| Crystal | System | Functional | Remark | Thermochemical threshold energy at 0 K [eV] |
|---|---|---|---|---|
| gas-phase dissociative ionization e⁻ + Sb(SiMe3)2 → Sb(SiMe3) + SiMe3⁺ + 2 e⁻ | - | ωB97M-V//ωB97X-D3(BJ) | not checked against measurements | 8.63 |
| the gas-phase dissociative electron attachment e⁻ + InMe2(OiPr) → InMe(OiPr)⁻ + CH3 | - | ωB97M-V//ωB97X-D3(BJ) | not checked against measurements | 0.89 |
| reaction SiFClBrI(g) + e⁻ → SiFBrI⁺(g) + Cl⁻(g) + e⁻ | - | ωB97M-V//ωB97X-D3(BJ) | not checked against measurements | 8.75 |
| S⁻ + Ni channel in DEA to gaseous NiS | - | CCSD(T)//ωB97X-D3(BJ) | not checked against measurements; some of this molecule's thresholds have a large triples correction | 1.45 |
| gas-phase dissociative electron attachment e⁻ + ZnMeI → ZnI⁻ + CH3 | - | ωB97M-V//ωB97X-D3(BJ) | not checked against measurements | 0.75 |
| gas-phase ion-pair formation e⁻ + HNEtMe → CH2NHMe⁺ + CH3⁻ + e⁻ | parent molecule: ethylmethylamine | ωB97M-V//ωB97X-D3(BJ) | not checked against measurements | 9.20 |
| gas-phase dissociative ionization e⁻ + tBuNH2 → NHtBu⁺ (rearranged) + H + 2 e⁻ | parent molecule: tert-butylamine | PBE0-D3(BJ)//ωB97X-D3(BJ) | - | 9.05 |
| dissociative electron attachment to gas-phase AuI producing Au⁻ and I | - | CCSD(T)//ωB97X-D3(BJ) | not checked against measurements; includes a large, rough spin-orbit shift | 0.03 |
| the gas-phase dissociative electron attachment e⁻ + CuF(OH) → CuF⁻ + OH | - | ωB97M-V//ωB97X-D3(BJ) | not checked against measurements; the double hybrid and the other functionals disagree | 1.60 |
| dissociative attachment of a free electron to ScCl₂I (gas phase, products ScClI⁻ and Cl) | - | r2SCAN-D4//ωB97X-D3(BJ) | not checked against measurements | 3.68 |
| gas-phase dissociative electron attachment e⁻ + Ni(MeCp)H → Ni(MeCp)⁻ + H | - | ωB97M-V//ωB97X-D3(BJ) | not checked against measurements; a ground state's spin is unsure | 2.21 |
| gas-phase ion-pair formation e⁻ + ZrCp(NH2) → Zr(NH2)⁺ + Cp⁻ + e⁻ | - | PBE0-D3(BJ)//ωB97X-D3(BJ) | not checked against measurements | 8.81 |
| gas-phase dissociative ionization e⁻ + CoCl2(SMe2) → CoCl2⁺ + Me2S + 2 e⁻ | - | PBE0-D3(BJ)//ωB97X-D3(BJ) | not checked against measurements | 11.45 |
| gas-phase dissociative ionization e⁻ + Y(MeCp)3 → Y(MeCp)2 + MeCp⁺ + 2 e⁻ | - | PBE0-D3(BJ)//ωB97X-D3(BJ) | not checked against measurements; a ground state's spin is unsure | 11.78 |
| gas-phase dissociative electron attachment e⁻ + ZrCl3(NHMe) → ZrCl3 + NHMe⁻ | - | ωB97M-V//ωB97X-D3(BJ) | not checked against measurements | 3.62 |
| reaction SOF₃(g) + e⁻ → SOF₂⁺(g) + F⁻(g) + e⁻ | - | CCSD(T)//ωB97X-D3(BJ) | not checked against measurements | 9.70 |
| the gas-phase dissociative electron attachment e⁻ + PO2 → PO⁻ + O | - | r2SCAN-D4//ωB97X-D3(BJ) | not checked against measurements | 4.12 |
| the gas-phase ion-pair formation e⁻ + Pd(CO)2 → Pd(CO)⁻ + CO⁺ + e⁻ | - | CCSD(T)//ωB97X-D3(BJ) | not checked against measurements | 14.85 |
| gas-phase dissociative ionization e⁻ + MgCl(SMe) → Mg(SMe) + Cl⁺ + 2 e⁻ | - | B2GP-PLYP-D3(BJ)//ωB97X-D3(BJ) | not checked against measurements | 17.58 |
| the gas-phase dissociative electron attachment e⁻ + SnBrI → SnI⁻ + Br | - | ωB97M-V//ωB97X-D3(BJ) | not checked against measurements | 1.70 |
| gas-phase dissociative ionization e⁻ + MoF5(SMe) → MoF4(SMe) + F⁺ + 2 e⁻ | - | r2SCAN-D4//ωB97X-D3(BJ) | not checked against measurements | 21.03 |
| dissociative ionization of gaseous Ti(SiH₃)₄ by electron impact to give Ti(SiH₃)₃ + SiH₃⁺ + 2 e⁻ | - | r2SCAN-D4//ωB97X-D3(BJ) | not checked against measurements | 10.11 |
| gas-phase dissociative electron attachment e⁻ + α-terpinene → C10H15 (SMILES C[C](C)C1=CC=C(C)CC1) + H⁻ | parent molecule: 1-isopropyl-4-methyl-1,3-cyclohexadiene | PBE0-D3(BJ)//ωB97X-D3(BJ) | not checked against measurements | 2.45 |
| electron-impact cracking of Al(CF₃)Cl₂ gas to AlCl₂⁺ + CF₃ + 2e⁻ | - | PBE0-D3(BJ)//ωB97X-D3(BJ) | not checked against measurements | 10.97 |